Calculated properties

formula	symmetry	method	mean atomic volume [Å³ per atom]
HfCo4Ge6	I-42m	r²SCAN	14.6